With r2SCAN+U, we obtain for barium nickel fluoride (Ba2Ni7F18) (space group P-1) a saturation magnetic polarisation J_s of 0.070 T.

Calculations on sodium lead rhodium fluoride (NaPbRhF6) (space group P42nm) with r2SCAN meta-GGA yield a mean Bader charge on sodium atoms of 0.91 e, a mean Bader charge on lead atoms of 1.64 e, a mean Bader charge on rhodium atoms of 1.68 e and a mean Bader charge on fluorine atoms of -0.71 e.

Calculations on manganese nickel germanide (MnNiGe) (space group P-62m) with r2SCAN meta-GGA yield an ε″ (interband, 3 eV) of 13 and an ε″ (interband, 5 eV) of 8.0.

With r2SCAN meta-GGA, we obtain for the Rh-Ag-Sn compound Rh2AgSn2 (space group P4/mbm) a N(E_F) including spin-orbit coupling of 0.31 per eV per atom.

With r2SCAN meta-GGA, we obtain for the 119Sn Mössbauer spectrum of thallium copper tin sulfide (Tl2Cu2SnS4) (space group Ibam) a Sn isomer shift relative to CaSnO3 or SnO2 of 1.47 mm/s, a tin quadrupole splitting Δ of -0.38 mm/s, an EFG tensor eigenvalue V_zz for Sn of 4.56 ×10²¹ V/m² and a η_Q(Sn) of 0.14.

Calculations on W2Ni5Pt5 (space group C2/m) with r2SCAN meta-GGA yield an ε″ (interband, 0.5 eV) of 91, an ε″ (interband, 0.75 eV) of 69, an ε″ (interband, 1 eV) of 65, an ε″ (interband, 1.25 eV) of 54, an ε″ (interband, 1.5 eV) of 48 and an ε″ (interband, 2 eV) of 42.

With r2SCAN meta-GGA, we obtain for samarium cobalt germanide (Sm2CoGe2) (space group C2/m) a mean Bader charge on samarium atoms of 1.36 e, a mean Bader charge on cobalt atoms of -0.37 e and a mean Bader charge on germanium atoms of -1.18 e.

Calculations on the Y-Pt-Ga-Al compound YPt4Ga2Al (space group R-3m) with r2SCAN meta-GGA yield a number of 4d electrons per yttrium atom in filled states of 1.9, a mean energy of the filled yttrium 4d states measured from the Fermi level of -2.55 eV, a number of 5d electrons per platinum atom in filled states of 9.0, a mean energy of the filled platinum 5d states measured from the Fermi level of -3.87 eV, a number of 4s electrons per gallium atom in filled states of 1.1 and a mean energy of the filled gallium 4s states measured from the Fermi level of -7.47 eV.

Calculations on CrOF (space group Cmcm) with r2SCAN+U+rVV10 yield a computed energy gap of 2.45 eV.

With r2SCAN meta-GGA, we obtain for HfRu4Zn2Ge (space group P4/mmm) a plasma frequency of 4.70 eV, a root mean square (RMS) electron velocity on the Fermi surface of 4.12 ×10⁵ m/s, a ρ·λ of 9.82 ×10⁻¹⁶ Ω m², a smallest intraband plasma frequency of 4.31 eV, a ħω_p (max) of 4.89 eV and a ρλ product along the best axis of 9.23 ×10⁻¹⁶ Ω m².

Calculations on potassium calcium manganese bromide (KCaMnBr6) (space group P-31c) with r2SCAN+U+rVV10 yield a mean Bader charge on potassium atoms of 0.85 e, a mean Bader charge on calcium atoms of 1.56 e, a mean Bader charge on manganese atoms of 1.44 e and a mean Bader charge on bromine atoms of -0.64 e.

Calculations on chromium palladium telluride (CrPd9Te2) (space group P4/mmm) with r2SCAN meta-GGA yield a Cr 3d PDOS at E_F (states/eV/Cr atom) of 1.33, a Pd 4d PDOS at E_F (states/eV/Pd atom) of 0.64, a Te 5s PDOS at E_F (states/eV/Te atom) of 0.057 and a Te 5p PDOS at E_F (states/eV/Te atom) of 0.87.